* a-In-Zn-O (cation ratio In:Zn = 1:5), Zn atom (bonded to 4 O; 3.45 Å from the defect) at an O vacancy holding one H (charge +1; as H on metal; the missing O was bonded to 1 In and 3 Zn; nearest metals Zn at 2.0 Å, Zn at 2.2 Å, In at 2.6 Å, Zn at 2.7 Å and Zn at 3.2 Å): r²SCAN (remark: such values missed their lab check; a learned potential made the glass) electric quadrupole interaction constant C_Q(⁶⁷Zn) 11.0 MHz, quadrupole asymmetry parameter η 0.20
* a-In-Zn-O (cation ratio In:Zn = 1:2), Zn atom (bonded to 4 O at 1.96 to 2.04 Å) (the lower in coupling of 2 such), sample 4, generated by quenching, no defect introduced: r²SCAN (remark: such values missed their lab check; a learned potential made the glass) electric quadrupole interaction constant C_Q(⁶⁷Zn) 14.8 MHz, quadrupole asymmetry parameter η 0.70
* a-Ga-Zn-O (cation ratio Ga:Zn = 1:5), Zn atom (bonded to 4 O; 3.64 Å from the defect) at interstitial H (charge -1; as H on metal; nearest metals Zn at 1.6 Å, Zn at 1.6 Å, Zn at 2.8 Å, Zn at 2.9 Å and Zn at 3.2 Å): HSE06 on r2SCAN geometries (remark: such values missed their lab check; a learned potential made the glass; usually not the lowest form at this charge; includes a lasting rearrangement of the glass) electric quadrupole interaction constant C_Q(⁶⁷Zn) 30.4 MHz
* amorphous In-Ga-Zn oxide (In:Ga:Zn = 1:3:6), Zn atom (bonded to 4 O; 3.55 Å from the defect) at an O vacancy holding one H (charge +1; as H on metal; the missing O was bonded to 4 Zn; nearest metals Zn at 1.8 Å, Zn at 2.1 Å, Zn at 2.7 Å, Zn at 2.8 Å and Ga at 3.5 Å): HSE06 on r2SCAN geometries (remark: such values missed their lab check; a learned potential made the glass) electric quadrupole interaction constant C_Q(⁶⁷Zn) 17.8 MHz
* a-Ga-Zn-O (cation ratio Ga:Zn = 1:2), Zn atom (bonded to 4 O; 3.20 Å from the defect) at interstitial H (charge +1; as a hydroxyl; nearest metals Ga at 2.4 Å, Zn at 2.5 Å, Zn at 2.5 Å, Zn at 2.7 Å and Zn at 2.7 Å): r²SCAN (remark: such values missed their lab check; a learned potential made the glass; includes a lasting rearrangement of the glass; the sign means little, as η is near 1) electric quadrupole interaction constant C_Q(⁶⁷Zn) 4.9 MHz, quadrupole asymmetry parameter η 1
* a-In-Zn-O (cation ratio In:Zn = 1:3), Zn atom (bonded to 4 O; 2.68 Å from the defect) at an O vacancy holding two H (charge 0; as two H on metals; the missing O was bonded to 4 Zn; nearest metals Zn at 1.7 Å, Zn at 2.0 Å, Zn at 2.5 Å, Zn at 3.1 Å and Zn at 3.4 Å): HSE06 on r2SCAN geometries (remark: such values missed their lab check; a learned potential made the glass; includes a lasting rearrangement of the glass) electric quadrupole interaction constant C_Q(⁶⁷Zn) -20.3 MHz
* amorphous Ga-Zn oxide (Ga:Zn = 1:1), Zn atom (bonded to 4 O; 2.90 Å from the defect) (the higher in coupling of 2 such) at interstitial H (charge -1; as H on metal; nearest metals Zn at 1.6 Å, Zn at 1.8 Å, Ga at 2.8 Å, Zn at 2.9 Å and Zn at 2.9 Å): LAK on r2SCAN geometries (remark: such values missed their lab check; a learned potential made the glass; usually not the lowest form at this charge; the sign means little, as η is near 1) electric quadrupole interaction constant C_Q(⁶⁷Zn) 30.3 MHz
* amorphous In-Ga-Zn oxide (In:Ga:Zn = 1:1:4), Zn atom (bonded to 4 O; 2.43 Å from the defect) at an O vacancy with one H 3.8 Å away (charge -1; as H on metal; the missing O was bonded to 1 In, 1 Ga and 2 Zn; the metals nearest to the vacant site are Zn at 1.6 Å, In at 1.6 Å, Zn at 2.1 Å, Zn at 2.4 Å and Ga at 2.9 Å): HSE06 on r2SCAN geometries (remark: such values missed their lab check; a learned potential made the glass; it may ionize in a larger cell; metals trap two of the electrons, and in HSE06 such forms are almost never as stable as charge +1) electric quadrupole interaction constant C_Q(⁶⁷Zn) 32.1 MHz
* non-crystalline In–Ga–Zn oxide with [In]:[Ga]:[Zn] = 2:1:3, Zn atom (bonded to 3 O; 3.80 Å from the defect) at an O vacancy holding one H (charge +1; as H on metal; the missing O was bonded to 3 In and 1 Zn; nearest metals In at 2.0 Å, In at 2.1 Å, Zn at 2.5 Å, In at 2.6 Å and Zn at 3.2 Å): HSE06 on r2SCAN geometries (remark: such values missed their lab check; a learned potential made the glass) electric quadrupole interaction constant C_Q(⁶⁷Zn) 51.9 MHz
* non-crystalline In–Ga–Zn oxide with [In]:[Ga]:[Zn] = 1:2:1, Zn atom (bonded to 5 O at 1.97 to 2.19 Å), sample 5, generated by quenching, no defect introduced: HSE06 on r2SCAN geometries (remark: such values missed their lab check; a learned potential made the glass) electric quadrupole interaction constant C_Q(⁶⁷Zn) 14.2 MHz
* a-In-Zn-O (cation ratio In:Zn = 5:1), Zn atom (bonded to 4 O at 1.90 to 2.19 Å), sample 7, generated by quenching, no defect introduced: HSE06 on r2SCAN geometries (remark: such values missed their lab check; a learned potential made the glass) electric quadrupole interaction constant C_Q(⁶⁷Zn) 29.7 MHz
* InGaZnO4 (amorphous, quench rate = 3 K/ps), Zn atom (neighbours O at 1.91, 1.97 and 2.05 Å; H at 1.87 Å; nearest metal Zn at 3.12 Å; 1.87 Å from the defect) at an O vacancy holding one H (charge +1; as H on metal; the missing O was bonded to 2 In and 2 Zn; nearest metals Zn at 1.9 Å, In at 2.0 Å, Zn at 2.3 Å, In at 2.4 Å and Ga at 3.4 Å): LAK on r2SCAN geometries (remark: such values missed their lab check; a learned potential made the glass) electric quadrupole interaction constant C_Q(⁶⁷Zn) -26.0 MHz, quadrupole asymmetry parameter η 0.41
* amorphous In-Ga-Zn oxide (In:Ga:Zn = 1:3:2), Zn atom (bonded to 4 O; 3.50 Å from the defect) (the higher in coupling of 2 such) at an O vacancy with one H 3.8 Å away (charge -1; as H on metal; the missing O was bonded to 3 Ga; the metals nearest to the vacant site are Ga at 1.4 Å, In at 2.1 Å, Zn at 2.4 Å, Ga at 3.3 Å and Ga at 3.4 Å): HSE06 on r2SCAN geometries (remark: such values missed their lab check; a learned potential made the glass; metals trap two of the electrons, and in HSE06 such forms are almost never as stable as charge +1; the sign means little, as η is near 1) electric quadrupole interaction constant C_Q(⁶⁷Zn) 30.2 MHz
* a-Ga-Zn-O (cation ratio Ga:Zn = 2:1), Zn atom (bonded to 4 O; 2.52 Å from the defect) at interstitial H (charge -1; as a hydroxyl; nearest metals Ga at 2.5 Å, Zn at 2.5 Å, Ga at 2.5 Å, Ga at 2.7 Å and Ga at 2.8 Å): r²SCAN (remark: such values missed their lab check; a learned potential made the glass; metals trap two of the electrons) electric quadrupole interaction constant C_Q(⁶⁷Zn) -13.3 MHz, quadrupole asymmetry parameter η 0.30
* a-In-Zn-O (cation ratio In:Zn = 2:1), Zn atom (bonded to 4 O; 3.78 Å from the defect) at interstitial H (charge +1; as a hydroxyl; nearest metals Zn at 2.4 Å, Zn at 2.5 Å, Zn at 2.5 Å, In at 2.8 Å and Zn at 2.9 Å): HSE06 on r2SCAN geometries (remark: such values missed their lab check; a learned potential made the glass) electric quadrupole interaction constant C_Q(⁶⁷Zn) 20.9 MHz
* non-crystalline In–Ga–Zn oxide with [In]:[Ga]:[Zn] = 3:1:2, Zn atom (bonded to 4 O; 2.75 Å from the defect) at interstitial H (charge -1; as a hydroxyl; nearest metals Ga at 2.6 Å, In at 2.7 Å, In at 2.7 Å, Zn at 2.8 Å and Zn at 2.8 Å): LAK on r2SCAN geometries (remark: such values missed their lab check; a learned potential made the glass; metals trap two of the electrons, and in HSE06 such forms are almost never as stable as charge +1; includes a lasting rearrangement of the glass) electric quadrupole interaction constant C_Q(⁶⁷Zn) 27.9 MHz